Simulation summary

wurtzite AlN in P63mc, Ta on Al's site, charge 0, spin 1, about C3v symmetry, nucleus: Al with 4 N at 1.87 to 1.92 Å, 2.88 Å from the atom with the most spin, mean of 3 alike by DFT-HSE06 (remark: the isotropic part lacks core polarization) => principal ²⁷Al hyperfine coupling of smallest magnitude 11.0 MHz, intermediate-magnitude principal value of the ²⁷Al hyperfine tensor 11.6 MHz, principal ²⁷Al hyperfine coupling of largest magnitude 11.9 MHz